DFT results

formula, case, functional, remark, "base-10 logarithm of the per-site net rate in s⁻¹ at 250 °C, assuming no competing reactions", "base-10 logarithm of the per-site net rate in s⁻¹ at 400 °C, assuming no competing reactions", "base-10 logarithm of the per-site net rate in s⁻¹ at 550 °C, assuming no competing reactions"
clean (110) facet of W, "reaction [C5H7O2]* + MoCl5 → Cl* + [C5H7O2]MoCl4* at a full inhibitor layer of acetylacetone (enol) (bound by Hacac → C5H7O2* + ½ H2; 2.7 per nm²), 1.48 nm² surface unit cell, gas-phase pressure of 10 Pa", transition-state theory on rev-vdW-DF2//r2SCAN+rVV10, "not checked against measurements; a lower path may exist; from a constrained structure, not a true saddle; other bonds change too; the product can fall back, so it assumes a further step that takes 1 s; the top may be a constrained point on the way into the layer; with estimated vibrations", -1.3, -4.1, -5.8